Computed values

Calculations on N on C's site at the Si core of the 90° Shockley partial in SiC (F-43m) (Burgers vector 1/6⟨112⟩, line along ⟨110⟩, glide plane (111), core structure: glide set, with the double-period reconstruction, one defect per 12.3 Å of line) with r2SCAN yield a nearest-neighbour distance of N in the bulk, charge state +1 of 1.91 Å and a Löwdin charge of N in the bulk, charge state +1 of -0.86 e.